Calculated properties

| crystal | space group | case | theory | remark | surface energy [J/m²] |
|---|---|---|---|---|---|
| Ta2VCN2 | Amm2 | (010) surface, 13.6 Å film | MACE-MPA-0 (machine-learned potential) | - | 2.69 |
| (100)-oriented W2Mo surface | C2/m | 9.5 Å film | PET-OMat-S (machine-learned potential) | - | 3.51 |
| (010)-oriented Sc2GaN3 surface | Immm | 6.7 Å film | PBE | doubtful: it includes the strain energy of another functional's geometry | 0.90 |
| (11-20)-oriented InAlBi2 surface | R-3m | 6.4 Å film | PET-OMat-S (machine-learned potential) | - | 0.37 |
| vanadium dioxide(R) | - | (001) face, 4.1 Å film | PET-OMAD-S (machine-learned potential) | - | 1.66 |
| (100)-oriented MnP-type iridium monosilicide surface | - | 16.7 Å film | PBE | - | 2.49 |
| CoNi2Si6 | Immm | (100) surface, 7.6 Å film | r2SCAN+rVV10 | - | 1.80 |
| (101)-oriented Zr2Rh surface | I4/mcm | 8.4 Å film | WC | doubtful: it includes the strain energy of another functional's geometry | 2.06 |
| AlPO4 | I-4 | (100) surface, 5.1 Å film | PET-OMAD-S (machine-learned potential) | - | 0.63 |
| (110)-oriented RhTaO4 surface | I41md | 9.5 Å film | PBEsol | - | 1.48 |
| (100)-oriented Pd2GeSi surface | Pmn21 | 7.0 Å film | PBEsol | doubtful: it includes the strain energy of another functional's geometry | 1.37 |
| (10-10)-oriented MoGe surface | P6/mmm | 15.6 Å film | PBEsol | doubtful: it includes the strain energy of another functional's geometry | 1.97 |